compound	case	functional	remark	result
AlCl3 precursor or gas species adsorbed on hydroxylated anatase TiO2(001), terminal OH site density 4.7/nm²	0.78 intact molecules per nm²	ωB97M-V//r2SCAN+rVV10	not checked against measurements; the real surface's reconstruction is left out; counts from the monomer, though the vapour can be largely dimers	adsorption energy E_ads (negative = exothermic) -2.20 eV
SnH3⁺ + NH2 + 2e⁻ channel in electron ionization of gas-phase SnH3(NH2)	-	ωB97M-V//ωB97X-D3(BJ)	not checked against measurements	thermochemical threshold E_th(0 K) 10.68 eV
α-cristobalite SiO2(101) with 4.9 single Si-OH groups per nm²	reaction O-H* + Si(nPr)Cl3 → O-SiCl3* + C3H8 (first ligand exchange), 1.63 nm² surface cell	ωB97M-V//r2SCAN+rVV10	not checked against measurements	ΔE_ads before reaction (negative if bound) -0.63 eV; reaction energy from separated reactants to separated products -1.26 eV; E_rxn at the most stable site found (separated products vs. separated reactants) -1.34 eV; reaction energy from separated reactants to adsorbed products, before desorption -1.60 eV; desorption energy of the gaseous product 0.34 eV
Σ17 (530)[001] symmetric tilt grain boundary in β-Sn	-	RPBE	not checked against measurements; the work of separation may be too high; may depend on the cell's size; the boundary is a wide layer	work of separation 0.46 J/m²
gas-phase reaction RuF6 + H2 → RuHF5 + HF	-	CCSD(T)//PBE0-D3(BJ)	not checked against measurements; a species has a lower, rearranged form	ΔH_298K for the reaction -70.3 kJ mol⁻¹
zinc-blende Si0.5Ge0.5	P_Ge–H_i complex, an ordered alloy, charge 0, C3v symmetry, local vibrational mode: the highest of 4, mainly a stretch of Si-H	RPBE at r2SCAN's lattice	-	harmonic frequency calculated in the 64-atom host supercell with one k-point 1708 1/cm
OH adsorbed on Ni/Si-terminated NiSi(111)	-	r2SCAN+rVV10//rev-vdW-DF2	the same calculation in rev-vdW-DF2 missed its lab check	formation energy ΔE_f with respect to gaseous H2O and H2 -1.57 eV
gaseous ZrCl4(PH3)⁺	doublet, cation of: tetrachloro(phosphine)zirconium	ωB97X-D3(BJ)	-	zero-point energy 0.886 eV
amorphous La2O3	reaction La-O + HF → La-F + H-O of one molecule with one La-O bond, at one 2.36 Å bond picked for a low transition state, with the attacked La bonded to 6 O, and the leaving O to 3 La at angles of 106° and 106° to the bond	r2SCAN+rVV10	a learned potential made the glass; other bonds change too; the molecule falls apart with no barrier; the attacked bond doesn't fully break	ZPE-corrected minus uncorrected reaction energy (both measured from the free gas and the empty glass) 0.08 eV
the first transition state in the aqueous oxidation of the Si-Ge bond of SiH3-GeH3 (a cluster model of SiGe) by HO2⁻	3 further explicit waters, etchant at 1 mol/L, multistep oxidation; at this point: Si-O forms	ωB97M-V/SMD//B3LYP-D4	-	Wiberg bond index of the Si–Ge bond to the leaving group 0.99; partial charge on the central Si from IAO population analysis 0.48 e; IAO charge on the leaving Ge 0.21 e; Wiberg index of the developing Si···O bond 0.13
gaseous GaI3	name: gallium triiodide	ωB97X-D3(BJ)	-	harmonic vibrational frequency of mode 1 of 6 (ascending order) 60 1/cm; harmonic vibrational frequency of mode 2 of 6 (ascending order) 61 1/cm; harmonic vibrational frequency of mode 3 of 6 (ascending order) 97 1/cm; harmonic vibrational frequency of mode 4 of 6 (ascending order) 173 1/cm; harmonic vibrational frequency of mode 5 of 6 (ascending order) 313 1/cm; harmonic vibrational frequency of mode 6 of 6 (ascending order) 313 1/cm
Ga diffusion along the Σ5 (310)[001] symmetric tilt grain boundary in fcc Au	-	PBEsol	the same calculation in r2SCAN missed its lab check	ΔE_seg (reference: most stable solute site in bulk Au, negative = segregation favored) -0.56 eV